hydroxylated α-Al2O3(0001), with 15.3 bridging OH per nm², reaction O-H* + O-SiH(NMe2)2* → (O)2SiH(NMe2)* + HNMe2 (later ligand exchange; following O-H* + SiH(NMe2)3 → O-SiH(NMe2)2* + HNMe2; the grafted Si is bonded to one O of the surface), 1.37 nm² cell | ωB97M-V//r2SCAN+rVV10 (remark: not checked against measurements; other bonds change too) | reaction energy (to the separated products) 0.65 eV